Within r²SCAN, the Σ3 (111)[1-10] symmetric tilt grain boundary in bcc Mo (pulled along its normal at 0 K with the lateral lattice held, 30-site bicrystal 4.5 Å across at its narrowest with boundaries 14 Å apart, 520 eV cutoff, strain counted from the clean bicrystal's length) is found to have a distance between the Mo-Mo neighbours that the load stretches most (at 0% strain) of 2.86 Å and a max. cavity radius r_max (to nearest nucleus, ε = 0%) of 2.1 Å.